Compound; Symmetry; Case; Theory; Remark; Result
diamond cubic Si; Fd-3m; B on Si's site next to interstitial Si, net spin 0 μB at charge +1 and 1 μB at charge 0; HISS + one-dimensional multiphonon theory with HSE06 coupling; "one charge is never the lowest (negative U); the carrier changes its orbital on the way; such values missed their lab check badly, and real capture can be far faster"; direct multiphonon capture cross-section at 300 K (hole capture at charge 0) 3.7e-18 cm²
Ru; P63/mmc; ordered alloy with Al on 1 of 16 Ru sites, neutral Ru15Al cell of symmetry P-6m2, in tension along [0001], other stresses relaxed; DFT-PBEsol; -; "true tensile stress (at 15% tensile strain) 35.7 GPa; true tensile stress (at 17.5% tensile strain) 34.3 GPa"
IrSi; Pnma; Zn on Si's site; PBEsol on r2SCAN geometries; not checked against measurements; solution energy (against bulk Zn and bulk Si) 1.71 eV
one nitrogen atom introduced into the amorphous Ta4N structure; -; average over simulation cells, lowest-energy site half occupied, in equilibrium with N2 treated as an ideal gas; PBEsol on rescaled r2SCAN geometries; "not checked against measurements; a learned potential made the glass"; "log10 of the gas pressure in bar (25 °C) -90.8; log10 of the gas pressure in bar (100 °C) -70.7; log10 of the gas pressure in bar (400 °C) -35.3"
reaction Pt(MeCp)(CH3)3* + O* → Pt(cyclo[C(CH2)CHCHCHCH])(CH3)3* + OH* on Pt(111); -; -; rev-vdW-DF2; -; "C-H distance in the transition state (breaking bond) 1.37 Å; H-O distance in the transition state (forming bond) 1.21 Å; magnitude of the transition state's imaginary frequency (rigid slab) 1090 cm-1; net Bader charge on the adsorbate in the transition state -0.26 e; zero-point correction to the forward barrier -0.12 eV"
reaction Si(CH3)2* → SiCH3* + CH3* on Al/Cu-terminated η2-CuAl(001) (axes b < c < a); -; -; RPBE//rev-vdW-DF2; not checked against measurements; reaction energy (each species adsorbed separately) -0.38 eV
hafnium(IV) silicate (HfSiO4); I41/amd, tetragonal; Mn_Hf center, charge -2, spin 5/2, about D2d symmetry, nucleus: O with 1 Si at 1.63 Å and 2 Hf at 2.07 to 2.33 Å, 4.57 Å from the atom with the most spin, mean of 4 alike; hybrid DFT (HSE06); -; "isotropic ¹⁷O hyperfine coupling a -0.39 MHz; axial ¹⁷O hyperfine coupling b (A∥ = a + 2b) -0.14 MHz; quadrupole coupling eQVzz/h of ¹⁷O -2.85 MHz; field-gradient asymmetry η 0.68; net spin on the atom (in its Voronoi cell) 0.002 electrons; net p spin on the atom (in its PAW sphere) 0.001 electrons"
F2 adsorbed on aminated monoclinic HfO2(001), with 3.8 bridging NH2 and 3.8 bridging OH per nm²; -; coverage 0.95 per nm², intact; RPBE-D3//r2SCAN+rVV10; "not checked against measurements; the surface is metastable, as it has a lower form; at best metastable, as a reacted form is lower in r2SCAN+rVV10"; adsorption energy (negative if bound) -0.40 eV
α-cristobalite SiO2(101) with 4.9 single silanols per nm²; -; "etch step (*O)2SiF2 + HCl(g) + NH3(g) → (*O)SiClF2 + *OH + NH3(g) (HCl breaking the Si-O back bond, with NH3 as the proton's relay; once the site has reacted with 1 HF), 1.63 nm² cell"; r2SCAN+rVV10; "this method missed its lab check on barriers; a higher saddle may lie on the way; a proton is already shared or passed in the adsorbed state; the saddle covers only a later part of the step"; activation barrier (from the adsorbed state) 1.44 eV
a free-standing (111) film of 5 cation layers cut from cubic (fluorite, Fm-3m) CeO2; -; at -2% biaxial strain, bare; r2SCAN on r2SCAN+rVV10 geometries; not checked against measurements; "surface energy (mean of both faces, relative to the equally strained crystal) 0.73 J/m²; energy relative to the bulk cubic (fluorite, Fm-3m) phase without strain 256.7 meV per cation; energy of the equally strained crystal that it was cut from relative to the bulk cubic (fluorite, Fm-3m) phase without strain 32.2 meV per cation; magnitude of the difference between its faces' vacuum levels 0.00 eV"
clean MgO(100) surface; -; one impact of a neutral 50 eV Ar atom, incident along the normal, aimed at a point 0.1 Å from the middle of the widest gap between the top atoms, on a line that passes 1.40 Å from O at the top and 1.45 Å from Mg at the top, slab at 0 K, depths below the host's highest atom, negative above it; r2SCAN molecular dynamics; one trajectory, not a mean; "depth of the projectile (at 22.9 fs) -0.54 Å; depth of the projectile (at 30 fs) 0.08 Å; depth of the projectile (at 109.2 fs) 1.80 Å; depth of the projectile (at 213.6 fs) 1.12 Å; depth of the projectile (at 360.5 fs) -0.27 Å; depth of the projectile (at 486.5 fs) -0.14 Å"
β-Si3N4(0001) functionalized with NH2 at 6.0/nm² and NH at 6.0/nm²; -; "band of the bend of CH bonded to two C and Ru (mixed with the C-C stretch of CH2 bonded to two C; the 4th highest in wavenumber of 7 such; one mode per cell) at the reacting site after the step Ru(chd)(CO)3 → Ru(chd)(CO)2* + CO (chd = 1,3-cyclohexadiene), cell area 1.5 nm²"; DFT-PBEsol; "not checked against measurements; the product may have lower forms"; infrared intensity (per cell, field normal to the surface) 0.0 km/mol
polar orthorhombic (Pca21) Hf0.25Zr0.75O2 with Al on 6.25% of the cation sites and compensating vacancies on 1.56% of the O sites; -; stress-free, one quasi-random Zr23Hf7Al2O63 cell; HSE06 on r2SCAN+rVV10 geometries; not checked against measurements; calculated band gap (counting any defect levels) 5.17 eV
ordered AlSb0.75As0.25; P-43m, cubic; C_Sb center, ordered alloy; r2SCAN+rVV10; -; Bader charge of the C atom (defect charge -1) -2.90 e
SiH2Cl adsorbed on Si-terminated Mo3Si(110) precovered with 5.9 I per nm²; -; 1.35 nm² cell; rev-vdW-DF2; this method missed its lab check on clean surfaces; "formation energy (against SiH4(g), HCl(g) and H2(g)) -0.38 eV; change in adsorption energy from the clean surface (positive if weaker) 1.60 eV"
tetragonal polymorph of Hf0.5Zr0.5O2 (P42/nmc) with 6.25% of its cation sites taken by Ge and 6.25% by Ce; -; unstressed, disorder represented by a single Hf14Zr14Ge2Ce2O64 quasirandom cell; DFT-PBEsol; the same calculation in r2SCAN+rVV10 missed its lab check; energy relative to the polar Pca21 phase -33.7 meV per formula unit
amorphous In-Ga-O with In:Ga = 2:1; -; "In atom (bonded to 6 O; 3.52 Å from the defect) at an O vacancy holding two H (charge 0; as two H on metals; the missing O was bonded to 2 In and 2 Ga; nearest metals Ga at 2.0 Å, Ga at 2.0 Å, In at 2.6 Å, In at 2.6 Å and Ga at 3.5 Å)"; HSE06 on r2SCAN geometries; "such values missed their lab check, which had only other elements; a learned potential made the glass"; quadrupole coupling C_Q of ¹¹⁵In -263 MHz
bixbyite indium sesquioxide; -; H_i-O_i associate, total magnetic moment 1 μB for q = +2 and 0 μB for q = +1, metastable configuration at q = +2; hybrid DFT (HSE06); "the pair isn't bound at some charges; from an extrapolated curve; such values missed their lab check"; "relaxation energy (charge +2, from the geometry of charge +1) 1.24 eV; Huang Rhys factor (charge +2, from the geometry of charge +1) 36"
gaseous SrF2; -; name: strontium difluoride; G0W0@ωB97X-D3(BJ)//ωB97X-D3(BJ); -; binding energy of occupied level 1 (counted from the highest, with levels of like energy grouped) 11.8 eV
aqueous cleavage of the Si-N bond of SiCl(OH)2-NHSiH3 (a cluster model of nitride with leftover Cl) by HF with H3PO4; -; with 3 extra water molecules treated explicitly, 1 mol L⁻¹ preassembled etchant, via an associative pathway; PBE0-D3(BJ)/SMD//B3LYP-D4; "this method missed its lab check; in ωB97M-V/SMD it lies below a neighboring minimum, so is no barrier from that side"; "Gibbs energy of the first transition state relative to the separated reactants (Si-O forms and H transfer, 25 °C) 41.2 kJ/mol; Gibbs energy of the second transition state relative to the separated reactants (H transfer, 25 °C) 39.2 kJ/mol"
gas-phase ligand-exchange reaction Mo(CH3)3F3 + Al(CH3)3 → Mo(CH3)4F2 + Al(CH3)2F; -; -; ωB97M-V//ωB97X-D3(BJ); not checked against measurements; "reaction enthalpy at 298 K -77.8 kJ/mol; Gibbs energy of reaction at 100 °C and 1 bar -75.7 kJ/mol; Gibbs energy of reaction at 200 °C and 1 bar -75.2 kJ/mol; Gibbs energy of reaction at 300 °C and 1 bar -74.8 kJ/mol; Gibbs energy of reaction at 400 °C and 1 bar -74.3 kJ/mol"
OH-terminated 4H-SiC(0001), one OH per outermost Si atom; -; ordered monolayer of the aminosilane C15H33NSi (O-H* + R-SiMe2(NMe2) → O-SiMe2R* + HNMe2, R = undec-10-enyl); BEEF-vdW on rev-vdW-DF2 geometries; "not checked against measurements; on the hexagonally stacked one of this polytype's two terraces; a small difference, which magnifies errors; at one density or more, the reference surface relaxed to a lower form"; "reaction energy per added molecule (on going from 2.04 to 2.44 per nm², negative if favourable) 0.8 eV; reaction energy per added molecule (on going from 2.44 to 3.05 per nm², negative if favourable) -0.9 eV"
O-vacancy defect close to the Al2O3-on-In0.5Ga0.5As(001) interface (In0.5Ga0.5As termination: As); -; 1.3 Å into the amorphous Al2O3 from interface 2, the lower As-terminated (001) face of In0.5Ga0.5As against Al2O3, at a site bonded to 3 Al, Fermi level at the VBM of In0.5Ga0.5As, against O2 molecules; HISS; "one site in one model; includes a wider rearrangement of the stack; not converged with the cell's size; a lower structure may be missing; not checked against measurements"; formation energy (charge +2) 4.84 eV
O3(ads) on clean Ag(111); -; undissociated, 0.87 molecules/nm²; vdW-DF2; -; shortest bond from adsorbate O to surface Ag 2.28 Å